{"compound": "gaseous SiCpF2", "system": "name: (cyclopentadienyl)difluorosilicon", "method": "ωB97M-V//ωB97X-D3(BJ)", "silicon 3p content of the orbital containing the added electron in the rearranged negative ion [%]": 30, "carbon 2p content of the orbital containing the added electron in the rearranged negative ion [%]": 30, "silicon 3s content of the orbital containing the added electron in the rearranged negative ion [%]": 26, "fluorine 2p content of the orbital containing the added electron in the rearranged negative ion [%]": 9, "RMS orbital radius r_rms of the additional electron in the rearranged negative ion [Å]": 2.0}
{"compound": "gaseous SiCpCl", "system": "name: chloro(cyclopentadienyl)silicon", "method": "ωB97M-V//ωB97X-D3(BJ)", "silicon 3p content of the orbital containing the added electron in the rearranged negative ion [%]": 86, "chlorine 3p content of the orbital containing the added electron in the rearranged negative ion [%]": 6, "carbon 2p content of the orbital containing the added electron in the rearranged negative ion [%]": 5, "RMS orbital radius r_rms of the additional electron in the rearranged negative ion [Å]": 2.0}